carbon-doped t-HfO2 (P42/nmc), anion-site dopant fraction 3.12%, compensating oxygen-vacancy fraction 3.12% of O sites, unstrained Hf32C2O60 supercell by DFT (PBEsol) (remark: not checked against measurements; the tetragonal cell is distorted, and is tetragonal only on average) => average ion-clamped dielectric constant ε∞ 5.44
zinc and tungsten co-doped ZrO2, monoclinic P21/c polymorph, 6.25% and 6.25% of cation sites respectively, fully relaxed, single Zr28Zn2W2O64 SQS by hybrid DFT (HSE06) (remark: not checked against measurements) => average ion-clamped dielectric constant ε∞ 4.59
Pca2₁ ZrO2 with Sc on 12.5% and Mo on 6.25% of the cation sites, fully relaxed, single Zr26Sc4Mo2O64 SQS by DFT (PBEsol) (remark: not checked against measurements) => average ion-clamped dielectric constant ε∞ 5.70
monoclinic HfO2 of space group P21/c doped with Al at a 3.12% cation-site fraction and H at a 1.56% anion-site fraction, fully relaxed, single Hf31AlO63H SQS by DFT-LDA (remark: not checked against measurements) => average ion-clamped dielectric constant ε∞ 4.94
t-phase (P42/nmc) ZrO2 with La and Sc dopants on 3.12% and 3.12% of the cation sites and compensating vacancies on 1.56% of the O sublattice, fully relaxed, single Zr30LaScO63 SQS by hybrid DFT (HSE06) (remark: not checked against measurements; the tetragonal cell is distorted, and is tetragonal only on average) => average ion-clamped dielectric constant ε∞ 4.65
tetragonal P42/nmc Hf0.75Zr0.25O2 with Al substituting 6.25% of the cation sites and charge-compensating vacancies on 1.56% of the O sites, fully relaxed, single Hf23Zr7Al2O63 SQS by DFT-LDA (remark: not checked against measurements; the tetragonal cell is distorted, and is tetragonal only on average; the cell is held, and may deform if free) => average ion-clamped dielectric constant ε∞ 5.14
tetragonal P42/nmc ZrO2 with Eu substituting 12.5% of the cation sites and charge-compensating vacancies on 3.12% of the O sites, fully relaxed, single Zr28Eu4O62 SQS by DFT-LDA (remark: not checked against measurements; the cell is held, and may deform if free) => average ion-clamped dielectric constant ε∞ 5.43
tetragonal (P42/nmc) Hf0.5Zr0.5O2 with Sc on 6.25% of the cation sites and Cl on 3.12% of the anion sites, stress-free, one quasi-random Hf15Zr15Sc2O62Cl2 cell by DFT (r2SCAN) (remark: not checked against measurements; the tetragonal cell is distorted, and is tetragonal only on average) => average ion-clamped dielectric constant ε∞ 4.84
P21/c Hf0.75Zr0.25O2 with 6.25% of the cations replaced by Gd, charge-balanced by O vacancies at 1.56% site concentration, fully relaxed, single Hf23Zr7Gd2O63 SQS by hybrid DFT (HSE06) (remark: not checked against measurements) => average ion-clamped dielectric constant ε∞ 4.26
m-HfO2 (P21/c) with 3.12% S on the anion sublattice, unstrained Hf32O62S2 supercell by DFT (PBEsol) (remark: not checked against measurements) => average ion-clamped dielectric constant ε∞ 5.22
HfO2, tetragonal, S.G. P42/nmc, cation sites 6.25% Y and 6.25% V, fully relaxed, single Hf28Y2V2O64 SQS by r2SCAN+rVV10 (remark: not checked against measurements; the tetragonal cell is distorted, and is tetragonal only on average) => average ion-clamped dielectric constant ε∞ 4.83
polar orthorhombic (Pca21) Hf0.5Zr0.5O2 with Y on 6.25% of the cation sites and Cl on 3.12% of the anion sites, stress-free, one quasi-random Hf15Zr15Y2O62Cl2 cell by DFT-LDA (remark: not checked against measurements) => average ion-clamped dielectric constant ε∞ 5.34
gallium and phosphorus co-doped Hf0.5Zr0.5O2, monoclinic P21/c polymorph, 9.38% and 9.38% of cation sites respectively, fully relaxed, single Hf13Zr13Ga3P3O64 SQS by r2SCAN+rVV10 (remark: not checked against measurements) => average ion-clamped dielectric constant ε∞ 4.44
tetragonal P42/nmc ZrO2 with Na substituting 6.25% of the cation sites and charge-compensating vacancies on 4.69% of the O sites, fully relaxed, single Zr30Na2O61 SQS by DFT (r2SCAN) (remark: not checked against measurements; the tetragonal cell is distorted, and is tetragonal only on average) => average ion-clamped dielectric constant ε∞ 4.87
HfO2, tetragonal, S.G. P42/nmc, cation sites 6.25% Y and 3.12% W, fully relaxed, single Hf29Y2WO64 SQS by DFT-LDA (remark: not checked against measurements; the tetragonal cell is distorted, and is tetragonal only on average) => average ion-clamped dielectric constant ε∞ 5.25
monoclinic (P21/c) HfO2 with Ba on 6.25% of the cation sites and W on 6.25% of the cation sites, stress-free, one quasi-random Hf28Ba2W2O64 cell by DFT (PBEsol) (remark: not checked against measurements) => average ion-clamped dielectric constant ε∞ 5.06